{"formula": "amorphous SiO₂ with a surface OH density of 4.1 nm⁻²", "case": "C atom (in C4H8O; bonded to H, O and C, and to O of the surface) of reacted butanal (inserted into a surface Si-O bond), coverage 0.69 per nm²", "xc": "r2SCAN ΔSCF on r2SCAN+rVV10 geometries", "remark": "its lab check passed, but had no case like this; one small patch, and a learned potential made the glass; the surface is metastable, as it has a lower form; other products may be lower", "C 1s binding energy (referenced to the vacuum level of the adsorbate-free surface, calibrated to one measured line) [eV]": 294.02}